First-principles data

crystal; symmetry; theory; remark; highest Γ-point phonon frequency [1/cm]
CoNiGeSi; P2₁/m; PET-OMat-S (machine-learned potential); without LO-TO splitting; 385
Sn₃GeS₄Se₄; P3m1; PBE+D3(BJ); without LO-TO splitting; 318
KYF4; R-3m; PBE; without LO-TO splitting; 434
RuCuAl₄; P4/mmm; SevenNet-0 (machine-learned potential); without LO-TO splitting; 279
scandium orthoaluminate; R-3; rigid-ion Morse (force field); without LO-TO splitting; 844
ordered GaP₀.₂As₀.₈; R3m; PET-OMat-S (machine-learned potential); without LO-TO splitting; 343
ordered Ta₀.₅Nb₀.₅N; Amm2; PET-OMat-S (machine-learned potential); without LO-TO splitting; 598
HfZr₂NbN₄; P-6m2; MACE-MPA-0 (machine-learned potential); without LO-TO splitting; 616
CoAuAl₃; P3m1; EAM (force field); without LO-TO splitting; 306
ordered Hg₀.₅Zn₀.₅Se; P6₃mc; PET-OMAD-S (machine-learned potential); without LO-TO splitting; 226
FePt₂Ni; Pmmm; PET-OMat-S (machine-learned potential); without LO-TO splitting; 243
AgCu₃O₂; R-3m; PBEsol+U+D3; without LO-TO splitting; 640
PtAgCuZn; Pmm2; PET-MAD-S 1.6 (machine-learned potential); without LO-TO splitting; 199
Cu₂WS₂Se₂; P2; PET-OMat-S+D3(BJ) (machine-learned potential); without LO-TO splitting; 440
cadmium germanium nitride; P3m1; PBEsol; without LO-TO splitting; 833
SnPtS₄; P2/m; PET-OMat-S+D3(BJ) (machine-learned potential); without LO-TO splitting; 336
Ga4AlSb5; Imm2; PET-OMat-S (machine-learned potential); without LO-TO splitting; 308
Ni₂InSb; Pmn2₁; PET-OMat-S (machine-learned potential); "doubtful: it relaxed to a cell whose proportions differ from the given one's by over 8%; without LO-TO splitting"; 221
BaCa₅; C2/m; PBE; without LO-TO splitting; 140
CoPdNi; P3m1; EAM (force field); without LO-TO splitting; 263
In₃PSb₂; P3m1; PET-OMAD-S (machine-learned potential); without LO-TO splitting; 291
TaNb₂Ru₉; P-3m1; MACE-MPA-0 (machine-learned potential); without LO-TO splitting; 189
ordered Ta₀.₇₅Nb₀.₂₅; Cmmm; PBE; without LO-TO splitting; 157
W₂MoSi₆; C222; LDA; without LO-TO splitting; 424
Y₃C₂Br; P-3m1; LDA; without LO-TO splitting; 552
Be₃ZnS₂Se₂; R3m; PBEsol; without LO-TO splitting; 612
ordered PdGe₀.₅Si₀.₅; Pmc2₁; PET-OMAD-S (machine-learned potential); without LO-TO splitting; 344
PtPdSi₂; Pmc2₁; PET-MAD-S 1.6 (machine-learned potential); without LO-TO splitting; 388
AuNiSb2; P-3m1; PBE; without LO-TO splitting; 186
InGaSe2; R3m; PBE+D3(BJ); without LO-TO splitting; 263
AgAuSSe; R3m; LDA; without LO-TO splitting; 287
Cu₄Al₃; C2/m; EAM (force field); without LO-TO splitting; 381